Simulation summary

crystal & symmetry & case & method & surface energy γ [J/m2] \\
\hline
full-Heusler GaRu2V(100) surface & - & terminated by half a layer of Ru over VGa & r²SCAN & 3.09 \\
CoGa8Tb2(113) surface & P4/mmm & terminated by 2 Ga over TbGa & r²SCAN & 1.14 \\